Formula & Symmetry & Case & Theory & Remark & Result \\
\hline
Hf1 O4 Si1 & I41/amd, No. 141 & Si–N defect pair (Si_Hf–N_O), charge 0, spin 1/2, about Cs symmetry, nucleus: Si with 5 O at 1.80 to 2.00 Å, 1 N at 1.93 Å and 1 Si at 2.61 Å, part of the defect, 1.93 Å from the atom with the most spin & PBEsol on HSE06 geometries & - & Voronoi spin population of the atom -0.011 electrons \\
pristine (001) facet of C54-type TiSi2 & - & surface Ti atom (bonded to H and 7 Si, and to B of the adsorbate; level with the adsorbate-free surface's top heavy atom) beside intact adsorbed BH3, adsorbed at an areal density of 0.64/nm² & r2SCAN ΔSCF on r2SCAN+rVV10 geometries & its lab check passed, but had no case like this; the thin slab distorts; the surface is metastable, as it has a lower form; a bond of the surface opens & Ti 2p3/2 binding energy shift relative to the substrate peak 0.53 eV; Ti 2p3/2 initial-state shift vs. the substrate line 0.96 eV; ΔBE_final(Ti 2p3/2) vs. substrate peak -0.43 eV \\